Crystal & Symmetry & Case & Theory & Remark & Result \\
\hline
SnGeSi$_{2}$O$_{8}$ & Immm & - & PBE & doubtful: it includes the strain energy of another functional's geometry & formation enthalpy -2.0 eV atom⁻¹ \\
HgBe3S4 & Pm & at 4.5 GPa & HSE06@PBE & - & calculated E$_{g}$ 2.8 eV \\
FeCo$_{3}$Ni$_{3}$Ge & P4mm & - & PET-OMat-S (machine-learned potential) & - & lowest zone-center optical phonon frequency (negative if imaginary) 140.2 cm^-1 \\
chalcopyrite MgSiP2 & I-42d & - & SevenNet-0 (machine-learned potential) & - & Hill shear modulus 25.44 GPa; VRH Young's modulus 68.11 GPa; elastic modulus C$_{11}$ 105.9 GPa; elastic modulus C$_{12}$ 61.55 GPa; elastic modulus C$_{13}$ 57.55 GPa; elastic modulus C$_{33}$ 78.33 GPa \\